Calculated properties

We ran DFT-LDA on Bi2S4Sr (space group R-3m, #166) and found that its calculated minimum vertical band gap is 0.772 eV.